DFT results

According to rSCAN, a neutral Sb vacancy (V$_{Sb}$) in InSb-I (In-rich limit, 32-atom supercell) (remark: doubtful: it includes the strain energy of another functional's geometry) has an energy of formation of 2.43 eV.